Simulation summary

compound	symmetry	system	functional	result
ordered Ta0.75Nb0.25C	#65	neutral point defect V_{C} (next to 1 Nb and 5 Ta), 32-atom cell	GGA-PBE	mean density of states in a window of roughly ±0.4 eV centred on EF 0.334 states/eV per atom
SnSiGe2	R3m	neutral Sn-on-Si antisite (site 2 of 2), 32-atom cell	GGA-PBE	mean density of states in a window of roughly ±0.4 eV centred on EF 0.081 states/eV per atom
MgCrPBr	#25	-	RPBE	mean density of states in a window of roughly ±0.4 eV centred on EF 0.376 states/eV per atom; spin polarization near the Fermi level 99.83 %; largest local magnetic moment (spin contribution) 3.335 μB
Ti4C3N	#221	-	GGA-PBE	mean density of states in a window of roughly ±0.4 eV centred on EF 0.238 states/eV per atom